Q: What does PBEsol + defect scattering theory give for the (V_{Si}–O_{i}) defect complex in Ni2Si (space group Pnma, No. 62) (remark: not checked against measurements)?
A: The orientationally averaged specific residual resistivity (dilute limit) is 34.8 μΩ cm per at.%.

Task: estimate the PBEsol + defect scattering theory result for interstitial C next to a vacancy of Al in Zr3Al (space group Pm-3m) (remark: not checked against measurements; probably only metastable against splitting into two defects).
Answer: residual resistivity per atomic percent in the dilute limit 16.7 μΩ cm per at.%

Task: estimate the PBEsol + defect scattering theory result for one extra Sc atom in Al2Sc (space group Fd-3m, No. 227) (occupying an Al site after displacing its Al atom) (remark: not checked against measurements; less reliable, as a host atom has left its site).
Answer: residual resistivity per atomic percent in the dilute limit 49.6 μΩ cm per at.%

Task: estimate the PBEsol + defect scattering theory result for the (V_{Zr}–N_{i}) defect complex in ZrSi2 (space group Cmcm, No. 63) (remark: not checked against measurements).
Answer: orientationally averaged specific residual resistivity (dilute limit) 76.2 μΩ cm per at.%

Q: What does RPBE + defect scattering theory give for the (V_{Al}–Ru_{i}) defect complex in Ni2Al3 (space group P-3m1, No. 164) (vacancy on the 2d Al site, in a hole beside the vacant site) (remark: not checked against measurements)?
A: The orientationally averaged specific residual resistivity (dilute limit) is 26.2 μΩ cm per at.%.

Task: estimate the LAK + defect scattering theory result for the (V_{Al}–C_{i}) defect complex in Al2Ti (space group Cmmm, No. 65) (vacancy on the 2d Al site, in a hole beside the vacant site, with the a axis shorter than b) (remark: not checked against measurements; probably only metastable against splitting into two defects).
Answer: orientationally averaged specific residual resistivity (dilute limit) 15.8 μΩ cm per at.%

Q: What does LAK + defect scattering theory give for Co on Ni's site near Ni on Si's site in NiSi2 (space group Fm-3m, No. 225) (remark: not checked against measurements; the real crystal may never be dilute in its defects; probably only metastable against splitting into two defects)?
A: The residual resistivity per atomic percent in the dilute limit is 20.9 μΩ cm per at.%.

Q: What does RPBE + defect scattering theory give for S at a vacancy of Al near Al on Cu's site in CuAl2 (space group I4/mcm, No. 140) (remark: not checked against measurements)?
A: The orientationally averaged specific residual resistivity (dilute limit) is 11.8 μΩ cm per at.%.

Q: What does r2SCAN + defect scattering theory give for the rearranged defect that replaces one Ti with B in TiSi (space group Pnma, No. 62) (remark: not checked against measurements; only the initial slope, as a whole at.% may add far less; less reliable, as a host atom has left its site)?
A: The orientationally averaged specific residual resistivity (dilute limit) is 68.8 μΩ cm per at.%, the Δρ0,a/c in the dilute limit is 71.3 μΩ cm per at.%, the dρ_0,b/dc (c → 0) is 66.0 μΩ cm per at.% and the specific residual resistivity along the c axis (dilute limit) is 69.0 μΩ cm per at.%.

Task: estimate the RPBE + defect scattering theory result for one extra Mo atom in Mo5Si3 (space group I4/mcm, No. 140) (occupying a Si site after displacing its Si atom) (remark: not checked against measurements; less reliable, as a host atom has left its site).
Answer: orientationally averaged specific residual resistivity (dilute limit) 117 μΩ cm per at.%

Q: What does RPBE + defect scattering theory give for Cl on Si's site near Si on Ni's site in NiSi (space group Pnma) (remark: not checked against measurements; another form has nearly the same energy)?
A: The orientationally averaged specific residual resistivity (dilute limit) is 40.5 μΩ cm per at.%.

Q: What does RPBE + defect scattering theory give for S on Si's site near Si on Ti's site in TiSi2 (space group Fddd, No. 70) (cell axes in order of increasing length a, b, c) (remark: not checked against measurements)?
A: The orientationally averaged specific residual resistivity (dilute limit) is 31.5 μΩ cm per at.%.

Q: What does LAK + defect scattering theory give for the rearranged defect that began as H on Al's site in NiAl (space group Pm-3m) (remark: not checked against measurements; a host atom left its site as it relaxed; another form has nearly the same energy)?
A: The residual resistivity per atomic percent in the dilute limit is 8.94 μΩ cm per at.%.

Task: estimate the RPBE + defect scattering theory result for the rearranged defect that replaces one Si with N in PdSi (space group Pnma) (remark: not checked against measurements; less reliable, as a host atom has left its site; may depend on the cell's size).
Answer: orientationally averaged specific residual resistivity (dilute limit) 47.7 μΩ cm per at.%

Task: estimate the r2SCAN + defect scattering theory result for Cl at a vacancy of Al near Al on Cu's site in CuAl (space group C2/m, No. 12) (replacing one 2a Cu atom, cell with β = 125°) (remark: not checked against measurements).
Answer: orientationally averaged specific residual resistivity (dilute limit) 17.6 μΩ cm per at.%, Δρ0,a/c in the dilute limit 16.1 μΩ cm per at.%, dρ_0,b/dc (c → 0) 18.7 μΩ cm per at.% and specific residual resistivity along the c axis (dilute limit) 15.3 μΩ cm per at.%

Task: estimate the LAK + defect scattering theory result for one extra La atom in Al2La (space group Fd-3m, No. 227) (occupying an Al site after displacing its Al atom) (remark: not checked against measurements; less reliable, as a host atom has left its site).
Answer: residual resistivity per atomic percent in the dilute limit 83.9 μΩ cm per at.%